DFT results

compound	space group	method	remark	energy of mixing from SrNi2Zn3 and SrNi2Mg3 in the P6/mmm structure [meV/atom]
Sr2Ni4Mg3Zn3	Cmmm, #65	BLYP	doubtful: the cell and its end members may not have kept one structure	-4.158